Q: What does LAK with a full core hole on r²SCAN geometries give for an O atom (neighbours Ga at 1.83 Å (which has 4 O), Zn at 1.90 Å (4 O), In at 2.17 Å (5 O)) in amorphous InGaZnO4 (a-InGaZnO4) (defect-free, quenched sample 4, 1 eV broadening, energy scale calibrated to ZnO's measured peak) (remark: such values missed their lab check; a learned potential made the glass)?
A: The O K-edge XANES onset energy at σ = 0.25 Mb is 532.00 eV, the O K-edge XAS intensity-weighted average energy (IWAE, 528–548 eV) is 538.12 eV, the O K-edge XANES peak energy (peak 1 of 2) is 534.5 eV and the O K-edge NEXAFS peak energy (2nd peak out of 2) is 545.2 eV.